[DFT-r2SCAN] SrCoGe3 (I4mm): interband part of Im ε(ω) at a photon energy of 3 eV = 13, interband part of Im ε(ω) at a photon energy of 5 eV = 8.8
[r2SCAN+U] Tl2FeF5 (P4/mmm): energy above the convex hull = 17 meV atom⁻¹, theoretical density = 6.11 g cm⁻³, formation enthalpy with spin-orbit coupling = -2.256 eV/atom
[DFT-r2SCAN] KCuHfF7 (Cmcm): electron density-of-states effective mass = 13 m₀, CB effective density of states at room temperature = 1.2e+21 cm^-3, energy difference from the first conduction band to the next with the same spin = 0.00 eV, valence band DOS mass = 21 m₀, effective density of states in the valence band at room temperature = 2.4e+21 cm^-3, splitting between the top valence band and the next same-spin band = 0.00 eV
[DFT-r2SCAN] CsOsC3O3Cl3 (P2_1/c): shear modulus = 3.5 GPa, elastic modulus (E) = 9.1 GPa, Poisson's coefficient ν = 0.29, theoretical density = 3.26 g cm⁻³, K = 6.9 GPa, universal anisotropic index = 1.5